Calculated properties

r2SCAN molecular dynamics run on NH₂/H co-terminated Si(100)-(2×1), one of each per dimer, NH₂ aligned on one side of the row, recoil ejection of H from the surface, kick along the outward normal to the H atom, which has 1 H-Si bond to the surface and lies 0.89 Å below the highest atom, 1.18 nm² cell at 0 K, one trajectory after a recoil of 3.684 eV finished: ΔPE at 2.14 fs = 1.05 eV, ΔPE at 4.89 fs = 2.37 eV, ΔPE at 8.94 fs = 3.04 eV, ΔPE at 14.64 fs = 3.32 eV
r2SCAN molecular dynamics run on Si₃N₄ (amorphous, rearranged, with NH₂ and NH), one impact of a neutral 50 eV Ar atom, incident at 55° from the normal, on a line that passes 1.34 Å from H 2.4 Å below the top and 1.36 Å from N 3.0 Å below the top, slab at 0 K, depths below the host's highest atom, negative above it (remark: one trajectory, not a mean; a learned potential made the glass) finished: ΔPE at 26.6 fs = 7.50 eV, ΔPE at 31.4 fs = 6.76 eV, ΔPE at 43.6 fs = 22.42 eV, ΔPE at 48.8 fs = 21.02 eV, ΔPE at 83.6 fs = 22.85 eV, ΔPE at 117.3 fs = 19.92 eV